When the reaction O-VOCl2* + NH3 → O-VOCl(NH2)* + HCl (co-reactant's ligand exchange; following O-H* + VOCl3 → O-VOCl2* + HCl; the grafted V is bonded to one O of the surface) on α-cristobalite SiO2(101) with 4.9 single silanols per nm² (1.63 nm² cell) is calculated with rev-vdW-DF2//r2SCAN+rVV10 (remark: r2SCAN+rVV10 missed its lab check on barriers), the activation barrier relative to the adsorbed state is 1.10 eV, the E_TS − E(separated reactants) is 0.27 eV, the reverse activation energy from the adsorbed products is 0.20 eV and the ΔE‡_overall, largest rise from any state to a subsequent one, desorption step included is 1.36 eV. When a Cl atom (in Cl4Ta; bonded to Ta; one of 2 alike) of reacted TaCl5 (split into Cl4Ta (on Mo and O) and Cl (on Mo)) on Mo(110)-(2×1)-O (θ = 1/2, 3-fold hollow sites) (surface coverage 0.89 nm⁻²) is calculated with RPBE ΔSCF on r2SCAN+rVV10 geometries (remark: not checked against measurements; other products may be lower), the ΔE_B(Cl 2p3/2) + Φ(adsorbate-free surface), relative to the average over 5 Cl bonded to Ta in gaseous TaCl5 is -2.48 eV. When the Se–vacancy pair moving on the P sublattice in zinc-blende gallium phosphide (path: the lowest for long-range travel, charge -2) is calculated with DFT (PBEsol) (remark: not checked against measurements), the migration energy is 2.54 eV. When the ligand transfer F* + HCOOH → HCOO* + HF, which hands HCOO to a top Zr atom (originally bonded to 5 F and 3 O) on F-covered monoclinic ZrO2(-111), 18.0 F atoms/nm² (A = 1.33 nm² per surface cell) is calculated with r2SCAN+rVV10 (remark: the starting site has a lower form; the surface is metastable, as it has a lower form), the oxygen-zirconium distance in the transition-state geometry, for the bond that forms is 2.51 Å, the hydrogen-fluorine distance in the transition-state geometry, for the bond that forms is 1.09 Å, the interatomic H-O distance in the activated complex (bond cleaved by the reaction) is 1.26 Å, the interatomic F-Zr distance in the activated complex (bond cleaved by the reaction) is 2.16 Å and the lower limit of the imaginary vibrational frequency at the transition state is 184 cm^-1.